Calculated properties

- 1T-TiSe2 (P-3m1, trigonal), 2D form, 3L: DFT (r2SCAN) mean density of states in a window of roughly ±0.2 eV centred on E_F 0.229 states/eV per atom
- Al3Lu (P63/mmc, hexagonal): BLYP mean density of states in a window of roughly ±0.2 eV centred on E_F 0.363 states/eV per atom
- δ-TiH2: DFT (LDA) mean density of states in a window of roughly ±0.2 eV centred on E_F 0.582 states/eV per atom, average electron speed at the Fermi level 1.915 10⁵ m/s
- fluorite-type CuAl2, (111) slab, film thickness 9.9 Å: DFT-PBEsol mean density of states in a window of roughly ±0.2 eV centred on E_F 0.506 states/eV per atom
- SnNbS4 (P2/m, monoclinic), 2D form, 1L: r2SCAN+D3(BJ) mean density of states in a window of roughly ±0.2 eV centred on E_F 0.432 states/eV per atom
- Ni2KSe2 (I4/mmm, tetragonal), (100) slab, film thickness 3.9 Å: WC mean density of states in a window of roughly ±0.2 eV centred on E_F 0.882 states/eV per atom
- delta′-Ti2N: AM05 mean density of states in a window of roughly ±0.2 eV centred on E_F 0.399 states/eV per atom
- Ag5In3 (P-3m1), (11-20) surface, 6.2 Å film: DFT (LDA) (remark: doubtful) mean density of states in a window of roughly ±0.2 eV centred on E_F 0.355 states/eV per atom
- TiZrSi2 (P21/m, monoclinic): optB86b-vdW mean density of states in a window of roughly ±0.2 eV centred on E_F 0.292 states/eV per atom
- Hg2K (Imma, orthorhombic): DFT (r2SCAN) mean density of states in a window of roughly ±0.2 eV centred on E_F 0.504 states/eV per atom
- Ni2PdCo (C2/m, monoclinic): DFT-PBE mean density of states in a window of roughly ±0.2 eV centred on E_F 1.253 states/eV per atom, average electron speed at the Fermi level 2.559 10⁵ m/s, spin polarisation near the Fermi level -75.53 %, maximum local spin moment 1.876 μ_B
- WTaN2 (P-6m2, hexagonal), (11-20) slab, film thickness 5.8 Å: r2SCAN+SOC mean density of states in a window of roughly ±0.2 eV centred on E_F 0.537 states/eV per atom
- MnP-type IrSi (Pnma), (001) surface, 9.5 Å film: revPBE mean density of states in a window of roughly ±0.2 eV centred on E_F 0.534 states/eV per atom
- RhNb (P4/mmm, tetragonal): r2SCAN+rVV10 mean density of states in a window of roughly ±0.2 eV centred on E_F 0.786 states/eV per atom, average electron speed at the Fermi level 6.303 10⁵ m/s
- TiSi (Cmmm, orthorhombic), (010) slab, film thickness 16.4 Å: DFT-PBEsol mean density of states in a window of roughly ±0.2 eV centred on E_F 0.649 states/eV per atom
- Fe2O3 (R-3c): DFT (LDA) mean density of states in a window of roughly ±0.2 eV centred on E_F 0.899 states/eV per atom, spin polarisation near the Fermi level -86.06 %, maximum local spin moment 0.978 μ_B [observed: ordered moment = 5 μB (α, corundum, for Fe)]
- AgAu (R-3m, rhombohedral), (10-10) slab, film thickness 5.9 Å: DFT-PBE mean density of states in a window of roughly ±0.2 eV centred on E_F 0.382 states/eV per atom
- SnCu2Ag (P-6m2, hexagonal): DFT (r2SCAN) mean density of states in a window of roughly ±0.2 eV centred on E_F 0.396 states/eV per atom, average electron speed at the Fermi level 9.876 10⁵ m/s
- hcp Sr (P63/mmc, hexagonal): optB86b-vdW mean density of states in a window of roughly ±0.2 eV centred on E_F 1.516 states/eV per atom, average electron speed at the Fermi level 2.568 10⁵ m/s
- bcc Nb, (110) slab, film thickness 7.0 Å: WC mean density of states in a window of roughly ±0.2 eV centred on E_F 1.372 states/eV per atom
- SnCuO2 (P4mm, tetragonal), 2D form, 3L: PBE+D3(BJ) (remark: doubtful) mean density of states in a window of roughly ±0.2 eV centred on E_F 0.362 states/eV per atom
- PdTa2S6 (C2/m, monoclinic), 2D form, 2L: rSCAN mean density of states in a window of roughly ±0.2 eV centred on E_F 0.110 states/eV per atom
- NbTiO4 (Cmmm, orthorhombic), (100) slab, film thickness 6.6 Å: DFT-PBE mean density of states in a window of roughly ±0.2 eV centred on E_F 0.476 states/eV per atom
- corundum V2O3 (R-3c), (0001) surface, 4.7 Å film: RPBE mean density of states in a window of roughly ±0.2 eV centred on E_F 0.619 states/eV per atom, spin polarisation near the Fermi level 95.49 %, maximum local spin moment 1.916 μ_B
- Si3C2Ge (I-4m2, tetragonal), (100) slab, film thickness 8.2 Å: revPBE+D3(BJ) mean density of states in a window of roughly ±0.2 eV centred on E_F 0.180 states/eV per atom
- PdMnTe2 (P-3m1, trigonal): DFT-PBEsol mean density of states in a window of roughly ±0.2 eV centred on E_F 0.517 states/eV per atom, spin polarisation near the Fermi level 15.94 %, maximum local spin moment 3.592 μ_B
- CrMo3N4 (P-3m1, trigonal), (10-10) slab, film thickness 12.3 Å: DFT-PBE (remark: doubtful) mean density of states in a window of roughly ±0.2 eV centred on E_F 0.610 states/eV per atom
- NiPtGe2 (Pmn21, orthorhombic), (100) slab, film thickness 7.2 Å: WC mean density of states in a window of roughly ±0.2 eV centred on E_F 0.494 states/eV per atom
- MoTiC (I-4m2, tetragonal): DFT (r2SCAN) mean density of states in a window of roughly ±0.2 eV centred on E_F 0.528 states/eV per atom
- WP (P-6m2, hexagonal), (11-20) slab, film thickness 9.6 Å: revPBE mean density of states in a window of roughly ±0.2 eV centred on E_F 0.709 states/eV per atom
- fcc Ag, (001) slab, film thickness 10.1 Å: SCC-DFTB (tight binding) mean density of states in a window of roughly ±0.2 eV centred on E_F 0.317 states/eV per atom
- TiCoNiAl (P4mm): DFT-PBE mean density of states in a window of roughly ±0.2 eV centred on E_F 0.799 states/eV per atom, average electron speed at the Fermi level 2.666 10⁵ m/s, spin polarisation near the Fermi level 8.30 %, maximum local spin moment 0.714 μ_B